DFT results

According to rev-vdW-DF2, Au2MgZnAs2 (#115) has an energy of formation of -0.08 eV per atom.
At the DFT (PBEsol) level, BaZn2GaSn (#107) shows an energy of formation of -0.41 eV per atom.
According to DFT (r2SCAN), Mg2SnGeO6 (#146) has an energy of formation of -2.31 eV per atom.
According to hybrid DFT (HSE06), Ag4Li2InGa (P4/mmm) has a volume of 17.0 Å³ per atom.
At the r²SCAN+SOC level, TaMo2CN2 (#8) shows an energy of formation of -0.65 eV per atom.
According to DFT (PBEsol), YAgSn2S4 (P2/m) (+2% uniaxial strain along [001]) (remark: without LO-TO splitting) has a top optical phonon of 278 cm⁻¹.
According to rVV10, AuF2 (#64) (uniaxial [001] strain of -2%) (remark: without LO-TO splitting) has a top optical phonon of 455 cm⁻¹.
According to vdW-DF, CaMg2Te3 (#71) has a volume of 30.3 Å³ per atom.